Calculated properties

addition WOCl₄(g) + HBr(g) → W(OH)BrCl₄(g) by PW6B95-D3(BJ)//ωB97X-D3(BJ) (remark: not checked against measurements) -> 298 K reaction enthalpy 24.3 kJ/mol
AlSb (F-43m), recoiling Sb atom, bonded to 4 Al, 144-atom cell at 0 K, kicked about 3° off [111], 68° from pointing at a bonded neighbour, on a line that passes 2.3 Å from the Al atom 4.6 Å ahead, one trajectory after a recoil of 13.1 eV by PBEsol on r²SCAN geometries (remark: not checked against measurements) -> trajectory maximum of E_pot − E_pot(perfect crystal) 9.47 eV
rearranged amorphous Si₃N₄ with F and NH, one impact of a neutral 25 eV He atom, incident along the normal, aimed at a point 0.1 Å from the highest Si atom, on a line that passes 0.69 Å from F 0.6 Å above the top and 0.10 Å from Si 0.8 Å below the top, slab at 0 K, depths below the host's highest atom, negative above it by r²SCAN molecular dynamics (remark: one trajectory, not a mean; a learned potential made the glass) -> ΔE_pot at 96.2 fs 7.14 eV, ΔE_pot at 217 fs 7.11 eV
chlorinated (0001) surface of α-Al₂O₃ carrying 5.1 terminal (singly bonded) Cl and 5.1 bridging OH per nm², surface Al atom (bonded to 3 O and 2 Cl; 1.9 Å below the adsorbate-free surface's top heavy atom) beside the adsorbed product of the step O-H* + Zr(NMe2)4 → O-Zr(NMe2)3* + HNMe2, coverage 0.73 per nm² by HSE06 ΔSCF on r²SCAN+rVV10 geometries (remark: its lab check passed, but had no case like this; its calibration, in a metal, may not carry over; the product may have lower forms) -> Al 2p3/2 binding energy (referenced to the vacuum level of the adsorbate-free surface, calibrated to one measured line) 81.38 eV
amorphous In-Ga oxide (In:Ga = 1:5), Ga atom (with a share of the trapped electrons; neighbours O at 1.85, 1.91 and 1.92 Å; nearest metal Ga at 2.42 Å; 1.53 Å from the defect) at an O vacancy (charge 0; the missing O was bonded to 3 Ga; nearest metals Ga at 1.5 Å, Ga at 1.6 Å, Ga at 2.3 Å, In at 3.5 Å and Ga at 3.7 Å) by r²SCAN ΔSCF (remark: not checked against measurements; a learned potential made the glass) -> core-electron binding energy shift ΔCEBE of Ga 2p from the Ga mean in the defect-free film -0.14 eV
reaction Ru(acac)3* → Ru(acac)2* + acac* on Al/Ru-terminated RuAl(110), acac: acetylacetonate by r²SCAN+rVV10//rev-vdW-DF2 (remark: the same calculation in rev-vdW-DF2 missed its lab check; the slab's lower magnetic state isn't used) -> ETS − EIS, with the adsorbed reactant as initial state 0.37 eV, apparent activation energy relative to the gas-phase reactant -4.04 eV
(202̄1)[12̄10] symmetric tilt boundary in hexagonal close-packed Ru, pulled along its normal at 0 K with the lateral lattice held, 44-site bicrystal 2.7 Å across at its narrowest with boundaries 13 Å apart, 450 eV cutoff, strain counted from the clean bicrystal's length, tension positive by PBEsol -> axial stress at an applied strain of 13.5% 39.0 GPa, axial stress at an applied strain of 15% 38.7 GPa
CH₃CH₂I* dissociation into CH₃CHI* + H* on the Ir(111) surface at an acac coverage of 3.1 nm⁻², 1.61 nm² cell, acac: acetylacetonate by RPBE//rev-vdW-DF2 (remark: the layer rearranges into a higher form than its reference, and a lower one may exist; the layer rearranges into a lower form than its reference; the layer has a lower arrangement that the search missed; the search may have missed a lower arrangement of the layer) -> Ea,rev (from separately adsorbed products) 0.59 eV